DFT results

* diamond-cubic Ge in Fd-3m, Si on Ge's site, at the measured lattice, charge 0, Td symmetry, local vibrational mode: the only one, 3-fold degenerate: r²SCAN harmonic wavenumber 383 cm-1, harmonic wavenumber (64-site cell, one k-point) 392 cm-1, harmonic wavenumber (³⁰Si in place of ²⁸Si at the defect's Si) 373 cm-1